Calculated properties

With r2SCAN, we obtain for the point defect Bi_Sn in rhombohedral Sn2K2O3 (1/8 substitution) a computed highest occupied to lowest unoccupied eigenvalue gap of 0.000 eV.

Calculations on the point defect Si_As (next to 1 Al and 3 Ga) in CuPt-ordered AlGaAs2 (1/14 substitution) with PBE yield a lattice parameter along the a axis of 4.056 Å, a length of lattice vector c of 20.02 Å, a ⟨d⟩ from the doped site to its 4 NNs of 2.436 Å and a lattice volume change on a per-atom basis of -0.066 %.

Calculations on the (10-10) Al5GaN6 surface in P31m (9.4 Å thick) with PBEsol yield an electron affinity χ of 3.10 eV.

Calculations on a 2D sheet of PtZrS2Se2 in Pm (2-layer stack) with PBE0@PBE (remark: doubtful) yield an electron affinity χ of 4.32 eV.

Calculations on the neutral point defect H_i in Cd2BaSb2 in P-3m1 (30-atom simulation cell) with PBEsol yield a largest host-atom relaxation distance of 0.242 Å.

With PBEsol+D3(BJ), we obtain for H substituting for O (next to 3 In and 1 Zn) in CdZnIn4O8 in I-4m2 (1 in 16) (remark: doubtful: it includes the strain energy of another functional's geometry) a substitutional energy of 4.24 eV.

With rev-vdW-DF2, we obtain for W2SeTe3 in C2/m an electron effective mass m* of 0.45 m_0.

Calculations on ZnLi2SiGeO6 in P2 with r2SCAN yield a mh* (harmonic average over directions) of 2.914 m_0.